Calculated properties

Compound  Case  Theory  O Bader charge (one atom, 2.4 Å from the defect center) [e]  Hf Bader charge (one atom, 2.4 Å from the defect center) [e]  O Bader charge (one atom, 2.5 Å from the defect center) [e]  Hf Bader charge (one atom, 2.5 Å from the defect center) [e]  Hf Bader charge (one atom, 2.7 Å from the defect center) [e]  Partial charge q from Bader analysis of one O atom 2.7 Å away from the defect center, the lower in signed value of 2 types there [e]
monoclinic hafnium oxide  Te atom occupying an O lattice site (Te<sub>O</sub>), O site (3 × Hf, 2.04–2.14 Å), q = +2  DFT (r2SCAN)  -1.26  2.46  -1.26  2.53  2.61  -1.37